Simulation summary

1. reaction Ni(Me-amd)2* → Ni(CH3NC(CH3)NCH2)(Me-amd)* + H* on Al/Ni-terminated NiAl(110), Me-amd: N,N'-dimethylacetamidinate: optB88-vdW//rev-vdW-DF2 (remark: this method puts whole depositions too far uphill) reaction energy (each species adsorbed separately) 0.48 eV
2. a-HfO2 (6.7 OH/nm²), reaction O-H* + Hf(NMe2)4 → O-Hf(NMe2)3* + HNMe2 (Hf(NMe2)4 = tetrakis(dimethylamido)hafnium) at a full inhibitor layer of hexanethiol (bound by HexSH + OH* → C6H13S* + H2O; 4.2 per nm²), supercell area of 1.19 nm²: optB88-vdW//r2SCAN+rVV10 (remark: not checked against measurements; a higher saddle may lie on the way; one patch of a glass that a learned potential made; the top may be a constrained point on the way into the layer) transition-state energy (relative to the separated reactants) 2.03 eV, shift of the transition-state energy by the inhibitor (inhibited less uninhibited surface, each at its best site) 4.05 eV